Computed values

At the PBE level, monoclinic CrMnV2O8 (space group C2/m) (-1% (001) biaxial strain) shows a magnetic moment per atom of 0.6 Bohr magnetons per atom.